Crystal, Symmetry, Method, Spectral position of the reflectivity minimum [nm], Reflectance R(λ_dip) [%]
GaZn3Mg4Sr2, #115, r²SCAN, 400, 57